We ran DFT-PBEsol on the (100) surface plane of intermetallic W5Mo7 in C2/m (film thickness 6.7 Å) (remark: doubtful) and found that its DOS near EF (about ±0.2 eV) is 0.829 states/eV per atom. When the (100) surface plane of intermetallic TaNbSn in I4mm (film thickness 3.5 Å) is calculated with DFT (r2SCAN) (remark: doubtful), the DOS near EF (about ±0.2 eV) is 0.601 states/eV per atom. We ran PBEsol+SOC on Co2PtNiAl2 in P4mm and found that its DOS near EF (about ±0.2 eV) is 0.819 states/eV per atom, its largest local spin magnetic moment μ_spin is 1.274 Bohr magnetons and its maximum absolute m_orb over all atomic sites is 0.087 Bohr magnetons. We ran MS-B86bl on the (100) surface plane of tantalum niobium silicide (TaNb2Si2) in P4/mbm (film thickness 6.7 Å) and found that its DOS near EF (about ±0.2 eV) is 0.936 states/eV per atom. We ran DFT (LDA) on Hf5Ru4Co in P4/mmm and found that its DOS near EF (about ±0.2 eV) is 0.432 states/eV per atom. We ran DFT (r2SCAN) on the (110) surface of CaP3 in C2/m (10.6 Å film) and found that its DOS near EF (about ±0.2 eV) is 0.434 states/eV per atom. When the (110) surface of Ba4Mg5La in P4/mmm (11.8 Å film) is calculated with SOGGA (remark: doubtful), the DOS near EF (about ±0.2 eV) is 1.230 states/eV per atom. We ran optPBE-vdW on the (001) surface of YZr5In6 in Immm (20.0 Å film) and found that its DOS near EF (about ±0.2 eV) is 0.863 states/eV per atom. When intermetallic AgCuAl in I4mm is calculated with DFT (r2SCAN), the DOS near EF (about ±0.2 eV) is 0.213 states/eV per atom and the mean magnitude of the group velocity on the Fermi surface is 11.49 10⁵ m/s. When intermetallic Pt3Sn in P63/mmc is calculated with hybrid DFT (HSE06), the DOS near EF (about ±0.2 eV) is 0.343 states/eV per atom. We ran DFT-PBEsol on the (100) surface plane of intermetallic SmZn2Al2 in I4/mmm (film thickness 6.2 Å) (remark: not the ground state) and found that its DOS near EF (about ±0.2 eV) is 2.502 states/eV per atom, its spin polarization near the Fermi level is 80.48 % and its largest local spin magnetic moment μ_spin is 5.735 Bohr magnetons. When the (001) surface plane of molybdenum cobalt germanide (MoCoGe) in Pnma (film thickness 6.9 Å) is calculated with r2SCAN+rVV10, the DOS near EF (about ±0.2 eV) is 0.902 states/eV per atom. When the (110) surface of HfPd2Ag in P4/mmm (12.0 Å film) is calculated with DFT (r2SCAN), the DOS near EF (about ±0.2 eV) is 0.379 states/eV per atom. When the (110) surface plane of intermetallic Ti4Fe5Al in P4/mmm (film thickness 6.2 Å) is calculated with DFT-PBEsol, the DOS near EF (about ±0.2 eV) is 1.121 states/eV per atom, the spin polarization near the Fermi level is -51.18 % and the largest local spin magnetic moment μ_spin is 1.456 Bohr magnetons. We ran SCAN+rVV10 on the (001) surface plane of intermetallic CaMg4Pd2 in P42/mnm (film thickness 4.4 Å) (remark: doubtful) and found that its DOS near EF (about ±0.2 eV) is 0.457 states/eV per atom. We ran DFT-PBEsol on the (110) surface plane of intermetallic MgLaYAg in P4mm (film thickness 10.6 Å) and found that its DOS near EF (about ±0.2 eV) is 1.090 states/eV per atom. When the (100) surface plane of intermetallic TiPd2Sn in I4/mmm (film thickness 6.4 Å) is calculated with rev-vdW-DF2, the DOS near EF (about ±0.2 eV) is 1.108 states/eV per atom. When the (110) surface plane of intermetallic Ag3Cu2 in P4mm (film thickness 8.1 Å) is calculated with DFT (LDA) (remark: doubtful), the DOS near EF (about ±0.2 eV) is 0.333 states/eV per atom. When copper indium antimonide (Cu2In2Sb) in C2/m is calculated with hybrid DFT (HSE06), the DOS near EF (about ±0.2 eV) is 0.290 states/eV per atom. We ran DFT-PBEsol on the (110) surface of V2Pt3Zn in P4/mmm (7.7 Å film) and found that its DOS near EF (about ±0.2 eV) is 1.028 states/eV per atom. When intermetallic ZrAuCu in P-6m2 is calculated with DFT-PBEsol, the DOS near EF (about ±0.2 eV) is 0.601 states/eV per atom, the mean magnitude of the group velocity on the Fermi surface is 4.923 10⁵ m/s, the GH is 54.67 GPa, the E_VRH is 146.4 GPa, the elastic stiffness c11 is 259.3 GPa and the elastic stiffness c12 is 141.2 GPa. We ran hybrid DFT (HSE06) on the (10-10) surface plane of intermetallic Pt2Pd7 in P-62m (film thickness 19.7 Å) and found that its DOS near EF (about ±0.2 eV) is 1.194 states/eV per atom. When a (111) film of TiRh3 (about 13 Å thick, with Ir for the outermost Rh) is calculated with r2SCAN-L, the DOS near EF (about ±0.2 eV) is 0.995 states/eV per atom. We ran DFT (LDA) on a sheet of HfV2SnS8 in Pm (2 layers) and found that its DOS near EF (about ±0.2 eV) is 0.532 states/eV per atom, its spin polarization near the Fermi level is 44.07 % and its largest local spin magnetic moment μ_spin is 0.867 Bohr magnetons.